| Formula | Space group | System | Theory | Lowest Γ-point phonon frequency excluding acoustic modes (imaginary reported as negative) [cm-1] |
|---|---|---|---|---|
| monoclinic ZnAlInS$_2$Te$_2$ | No. 5 | - | PET-MAD-S 1.6 (machine-learned potential) | 59.64 |
| monoclinic C$_7$H$_{10}$O$_5$ | No. 4 | external pressure of 1.5 GPa | r2SCAN+D3(BJ) | 57.60 |
| tetragonal NbAu | No. 123 | - | DFT-LDA | 135.4 |
| rhombohedral WAu$_4$ | No. 166 | - | EAM (force field) | 27.21 |
| tetragonal ZrPd | No. 129 | - | HSE06 hybrid DFT | 109.1 |
| V3Ga3Al2 | Pmmm | - | PET-OMAD-S (machine-learned potential) | 112.9 |
| tetragonal BaLaTi$_2$O$_5$ | No. 123 | - | SevenNet-l3i5 (machine-learned potential) | 76.05 |
| trigonal CoAuAg$_4$Sn$_6$ | No. 164 | - | MACE-MPA-0 (machine-learned potential) | 29.38 |
| SrY3Mg4 | P4/mmm | - | r2SCAN meta-GGA | 50.16 |
| monoclinic Na$_2$CdSnSSe$_3$ | No. 8 | - | r2SCAN meta-GGA | 43.74 |
| rhombohedral Fe$_7$Cr$_6$ | No. 166 | - | PET-OMat-S (machine-learned potential) | 87.87 |
| hexagonal Ti$_3$MoCo$_3$Al | No. 187 | - | PET-OMat-S (machine-learned potential) | -54.33 |
| cubic Mg$_6$PbO$_8$ | No. 225 | - | MACE-MPA-0 (machine-learned potential) | 135.2 |
| trigonal Ga$_2$InAs$_2$Sb | No. 156 | - | GGA-PBEsol | 26.94 |
| monoclinic Ir$_4$Co$_4$Si$_3$Ge | No. 6 | - | PET-OMat-S (machine-learned potential) | 79.92 |
| LiAlSn2O6 | Pmm2 | - | SevenNet-l3i5 (machine-learned potential) | -276.6 |